Computed values

Hf0.5Zr0.5O2:Ba (3.12 cat%) in the monoclinic P21/c phase with compensating V_O on 1.56% of sites, on a (001) polar-phase template at +1% epitaxial strain, in its own energetically favored orientation, one Zr16Hf15BaO63 quasirandom configuration | GGA-PBEsol (remark: not checked against measurements) | relative energy with respect to the ferroelectric Pca2_1 film: -38.4 meV per formula unit
polar orthorhombic (Pca21) HfO2 with La on 6.25% of the cation sites and compensating vacancies on 1.56% of the O sites, clamped to the polar phase's (111) plane at -2% biaxial strain, in its own lowest orientation, one quasi-random Hf30La2O63 cell | r2SCAN meta-GGA (remark: not checked against measurements) | relative energy with respect to the ferroelectric Pca2_1 film: -0.7 meV per formula unit